Calculated properties

HSE12s run on CaYCuTe3 (P21/m) finished: theoretical Eg^dir = 1.189 eV